Simulation summary

H-type La2Si2O7 [P-1, no. 2]
functional: r2SCAN meta-GGA
E_f: -3.5 eV atom⁻¹

MnSnS4 [P2/m, no. 10]
functional: r2SCAN+rVV10
E_f: -0.6 eV atom⁻¹

Cu2ZnSn0.625Ge0.375S4 [I-4, no. 82], random substitutional alloy
functional: r2SCAN meta-GGA
E_f: -0.6 eV atom⁻¹

Ta0.5Nb1.5GaC [P63/mmc], random alloy
functional: r2SCAN meta-GGA
E_f: -0.6 eV atom⁻¹

Zr0.25Lu0.75Ge2 [Cmcm], random alloy
functional: r2SCAN meta-GGA
E_f: -0.6 eV atom⁻¹

Ba2SmCu3O6 [P4/mmm, no. 123]
functional: r2SCAN meta-GGA
E_f: -2.1 eV atom⁻¹

Mn2SnS4 [Cmmm, no. 65]
functional: r2SCAN meta-GGA
E_f: -0.8 eV atom⁻¹

Hg0.633Ti0.367Se [P1, no. 1], random substitutional alloy
functional: r2SCAN+rVV10
remark: The cell didn't keep the structure that is given, since its atoms moved up to 3.6 Å from their sites and it was strained by 6%, so its values are those of a distorted form
E_f: -0.6 eV atom⁻¹

Sc3InN0.25C0.75 [Pm-3m, no. 221], random substitutional alloy
functional: r2SCAN meta-GGA
E_f: -0.9 eV atom⁻¹

Ca2Ge0.25Si0.75O4 [Pnma, no. 62], random substitutional alloy
functional: r2SCAN meta-GGA
E_f: -3.2 eV atom⁻¹

C8H8BiCl3N4 [P-1, no. 2]
functional: r2SCAN+rVV10
E_f: -0.2 eV atom⁻¹

Pb0.5Rh0.5O2 [P42/mnm, no. 136], random substitutional alloy
functional: r2SCAN meta-GGA
E_f: -0.9 eV atom⁻¹

C7H7N2NdO8 [P-1]
functional: r2SCAN+rVV10
E_f: -1.0 eV atom⁻¹

In4Sn3O12 [P1, no. 1]
functional: r2SCAN meta-GGA
E_f: -1.8 eV atom⁻¹

Bi2Al4O9 [Pbam]
functional: r2SCAN meta-GGA
E_f: -2.7 eV atom⁻¹

Ag0.746Pt0.254 [Fm-3m], random alloy
functional: r2SCAN meta-GGA
E_f: 0.0 eV atom⁻¹

WSeS [P-6m2, no. 187]
functional: r2SCAN+rVV10
E_f: -0.8 eV atom⁻¹

NaSn2As2 [R-3m, no. 166]
functional: r2SCAN+rVV10
E_f: -0.3 eV atom⁻¹

Hf0.1Ti0.9S3 [P21/m, no. 11], random substitutional alloy
functional: r2SCAN+rVV10
E_f: -1.2 eV atom⁻¹

6H-BaFeO3 [P63/mmc, no. 194]
functional: r2SCAN meta-GGA
E_f: -2.2 eV atom⁻¹

A-site-ordered perovskite LaCu3Fe4O12
functional: r2SCAN+U
E_f: -1.6 eV atom⁻¹

Pt2SbTe2 [P63/mmc]
functional: r2SCAN+rVV10
E_f: -0.4 eV atom⁻¹

Zn(Al0.625Ga0.375)2O4 [Fd-3m, no. 227], random substitutional alloy
functional: r2SCAN meta-GGA
E_f: -2.6 eV atom⁻¹

orthorhombic perovskite CaVO3
functional: r2SCAN+U
E_f: -2.9 eV atom⁻¹

AgIn0.25Ga0.75Te2 [I-42d, no. 122], random substitutional alloy
functional: r2SCAN+rVV10
E_f: -0.3 eV atom⁻¹

Pt3AlO8 [R-3m, no. 166]
functional: r2SCAN+rVV10
E_f: -1.0 eV atom⁻¹

Sr4NiO6 [R-3c, no. 167]
functional: r2SCAN+U
E_f: -2.5 eV atom⁻¹

2H-SrNiO3
functional: r2SCAN meta-GGA
E_f: -1.9 eV atom⁻¹

Sr2CaRh [Cmcm, no. 63]
functional: r2SCAN+rVV10
E_f: -0.2 eV atom⁻¹

Li0.25Ag0.75TaO3 [R3c, no. 161], random substitutional alloy
functional: r2SCAN meta-GGA
E_f: -2.4 eV atom⁻¹

Y1.25Lu3.75Ge3 [P63/mcm, no. 193], random substitutional alloy
functional: r2SCAN meta-GGA
E_f: -0.9 eV atom⁻¹

NiZn0.762Sc0.238Sb [F-43m, no. 216], random substitutional alloy
functional: r2SCAN meta-GGA
E_f: -0.4 eV atom⁻¹